crystal, symmetry, case, theory, work function [eV]
tetragonal Ru2SmSi2, No. 139, (1 1 6) surface, DFT (LDA), 4.29